Computed values

formula & symmetry & functional & result \\
\hline
orthorhombic TlVO3 & Pbcm & r2SCAN & mean phonon frequency ⟨ω⟩ for Tl atoms 40 cm-1; mean phonon frequency ⟨ω⟩ for V atoms 397 cm-1; mean phonon frequency ⟨ω⟩ for O atoms 397 cm-1 \\
tetragonal Ba2CuAuO4 & P4/mmm & r2SCAN & DOS-weighted average phonon frequency ωav 227 cm-1; ΘD from the first moment of the phonon DOS 436 K; largest gap in the phonon spectrum 23 cm-1; energy of zero-point lattice vibrations 42.3 meV/atom; specific heat at constant volume at 298 K 0.293 kJ/(kg K) \\
β-OsP4 & - & r2SCAN & mean phonon frequency ⟨ω⟩ for Os atoms 164 cm-1; mean phonon frequency ⟨ω⟩ for P atoms 367 cm-1 \\
orthorhombic GaNbO4 & Pnc2 & r2SCAN & mean phonon frequency ⟨ω⟩ for Ga atoms 214 cm-1; mean phonon frequency ⟨ω⟩ for Nb atoms 257 cm-1; mean phonon frequency ⟨ω⟩ for O atoms 461 cm-1 \\
triclinic YSc3(BO3)4 & P-1 & r2SCAN & mean phonon frequency ⟨ω⟩ for Y atoms 177 cm-1; mean phonon frequency ⟨ω⟩ for Sc atoms 264 cm-1; mean phonon frequency ⟨ω⟩ for B atoms 893 cm-1; mean phonon frequency ⟨ω⟩ for O atoms 499 cm-1 \\
olivine FePO4 & Pnma & r²SCAN+U & mean phonon frequency ⟨ω⟩ for Fe atoms 247 cm-1; mean phonon frequency ⟨ω⟩ for P atoms 632 cm-1; mean phonon frequency ⟨ω⟩ for O atoms 519 cm-1 \\
rhombohedral Mg8Mn3O11 & R-3m & r²SCAN+U & mean phonon frequency ⟨ω⟩ for Mg atoms 340 cm-1; mean phonon frequency ⟨ω⟩ for Mn atoms 199 cm-1; mean phonon frequency ⟨ω⟩ for O atoms 421 cm-1 \\
hexagonal La4VOSe6 & P6_3mc & r2SCAN & mean phonon frequency ⟨ω⟩ for La atoms 107 cm-1; mean phonon frequency ⟨ω⟩ for V atoms 179 cm-1; mean phonon frequency ⟨ω⟩ for O atoms 331 cm-1; mean phonon frequency ⟨ω⟩ for Se atoms 133 cm-1 \\